DFT results

When MgRbSb in P4/nmm, No. 129 (pressurized to 1 GPa) is calculated with GGA-PBEsol (remark: doubtful), the static dielectric constant is 11.7.
We ran r²SCAN on Zn3BeTe4 in P-43m, No. 215 and found that its static dielectric constant is 10.0.
We ran r²SCAN on InGaK2O4 in P2/m, No. 10 and found that its static dielectric constant is 12.4.
When RhLiNa2Cl6 in R3, No. 146 (+1.6% [0001] uniaxial strain) is calculated with GGA-PBEsol, the static dielectric constant is 5.8.
We ran GGA-PBEsol on SnCd2SiP4 in I-4, No. 82 (under biaxial strain of +2.4% in the (110) plane, other dimensions fixed) (remark: doubtful) and found that its static dielectric constant is 15.5.
We ran r²SCAN on ZnCdMgS3 in R3m, No. 160 (+1% [11-20] uniaxial strain) and found that its static dielectric constant is 8.1.
We ran GGA-PBEsol on AlCd2CuS4 in I-4, No. 82 (remark: doubtful) and found that its static dielectric constant is 9.8.
When Cd2Mg2STe3 in Cm, No. 8 ((001)-plane biaxial strain: -1.2%) is calculated with r²SCAN, the static dielectric constant is 8.7.
We ran GGA-PBEsol on Ba4Li3AgAs4 in Imm2 (remark: doubtful) and found that its static dielectric constant is 27.1.
When BaSeBr in Immm, No. 71 (-1.5% [010] uniaxial strain) is calculated with GGA-PBEsol, the static dielectric constant is 7.4.
When HfGeO4 in I41/a, No. 88 is calculated with GGA-PBEsol, the static dielectric constant is 17.8.
When Cs2SeI4 in I4/mmm, No. 139 (under biaxial strain of +2.4% in the (001) plane, other dimensions fixed) is calculated with GGA-PBEsol, the static dielectric constant is 7.2.
When Nb3HfO6 in R-3, No. 148 is calculated with GGA-PBEsol (remark: doubtful), the static dielectric constant is 14.0.
We ran r2SCAN+D4 on RbLi2PS4 in I-42m, No. 121 and found that its static dielectric constant is 7.0.
We ran GGA-PBEsol on MgHgZn2Se4 in I-42m (remark: doubtful) and found that its static dielectric constant is 11.7.
When Ga3GeCN3 in Pm, No. 6 is calculated with r²SCAN, the static dielectric constant is 10.3.
When RbK2ScCl6 in R-3 (+0.5% uniaxial strain along [11-20]) is calculated with GGA-PBEsol, the static dielectric constant is 6.1.
We ran GGA-PBEsol on ZnBa2F6 in P-3m1, No. 164 (-1.5% [0001] uniaxial strain) and found that its static dielectric constant is 16.2.
We ran r²SCAN on NbScSr2O6 in C2/m, No. 12 and found that its static dielectric constant is 41.1.
When TlBi2O4F in C2/m, No. 12 (in the Bi2InO4F lattice) is calculated with GGA-PBEsol, the static dielectric constant is 34.3.
When wurtzite MgSe in P63mc is calculated with r²SCAN, the static dielectric constant is 6.7.
We ran GGA-PBEsol on Zn4SeS2Te in I-4 (+2% biaxial strain in the (100) plane, other dimensions held) and found that its static dielectric constant is 10.9.
We ran r²SCAN on Cd2ZnBeSe4 in P-42m, No. 111 and found that its static dielectric constant is 9.7.
We ran GGA-PBEsol on InAlS3 in R3c and found that its static dielectric constant is 18.1.